PET-MAD-S 1.6 (machine-learned potential) gives a lithium atom occupying a gold lattice site in LaAu in Cmcm, no. 63 (-0.5% biaxial strain in the (001) plane, 1/12 doping) a substitution energy of 1.69 eV. r2SCAN gives Rb2ZnNiCl6 in P-3, no. 147 a lattice constant a of 7.001 Å and a length of lattice vector c of 5.943 Å. PBE0@PBE predicts that the (010) facet of aluminium selenide (Al2Se3) in Cc, no. 9 (t_film = 10.0 Å) has an IP of 6.94 eV. PBE predicts that TiTaSi2 in R-3m has a heat of formation of -0.27 eV/atom. PBE gives B20-type rhodium monogermanide (001) (t_film = 7.3 Å) an E_vac − EF of 4.51 eV. PET-OMAD-S (machine-learned potential) gives MoSi2-type Ti2Pd (110) in I4/mmm, no. 139 (t_film = 4.4 Å) a surface energy γ of 1.83 J/m^2. r2SCAN gives neutral antisite selenium on the sulfur sublattice (site 1 of 2) in ordered CdS0.4Se0.2Te0.4 in Cm, no. 8 (supercell of 30 atoms) a mean radial shift ⟨Δr⟩ of the defect's first neighbours (negative if inward) of 0.083 Å and a maximum host-atom displacement of 0.091 Å. MACE-MPA-0 (machine-learned potential) predicts that KIn4 in I4/mmm, no. 139 has a mean atomic volume of 31.9 Å^3/atom. LDA predicts that the (100) surface of Si3C2Ge in C2 (10.2 Å film) (remark: doubtful: it includes the strain energy of another functional's geometry) has a surface energy γ of 1.20 J/m^2. PBE gives a phosphorus atom occupying a selenium lattice site (6-fold site) in a sheet of Bi3Se4 (1 out of 16) a lattice constant a of 4.288 Å, a height difference Δz between the highest and lowest atoms of 10.33 Å, a mean distance between the dopant and its 6 nearest neighbours of 2.997 Å and a ΔA_atom/A_atom of -2.518 %. CHGNet 0.3.0+D3(BJ) (machine-learned potential) predicts that ordered CdTe0.75S0.25 in P-43m, no. 215 has a bulk modulus K of 52 GPa. PBEsol predicts that Co3Cu in Pm-3m, no. 221 (remark: doubtful: it includes the strain energy of another functional's geometry) has a heat of formation of 0.14 eV/atom.